First-principles data

| Formula | Symmetry | Functional | Result |
|---|---|---|---|
| Hf$_3$Pd$_2$Zn$_7$ | #166 | r2SCAN | states at the Fermi level 0.53 per eV per atom |
| TiGeSi | #15 | r2SCAN | states at the Fermi level per eV per atom of its element (Ti 3d) 0.76; states at the Fermi level per eV per atom of its element (Ge 4s) 0.015; states at the Fermi level per eV per atom of its element (Ge 4p) 0.13; states at the Fermi level per eV per atom of its element (Si 3p) 0.13 |
| ZrTe2 | R-3m | HSE06 | calculated band gap 0.00 eV |
| MgMnAs2O7 | P21/c | r2SCAN+U | distance to the next valence band of its spin 0.06 eV |